r²SCAN on HSE06 geometries run on m-zirconium oxide, Ga–vacancy complex (Ga(Zr)–V(O)), charge +2, spin 1/2, on the O site with 3 Zr at a mean 2.09 Å, about C1 symmetry, nucleus: Zr with 7 O at 2.04 to 2.28 Å, 4.7 Å from the atom with the most spin finished: quadrupolar coupling constant of ⁹¹Zr = -29.5 MHz, net unpaired spin inside the atomic Voronoi polyhedron = 0.003 electrons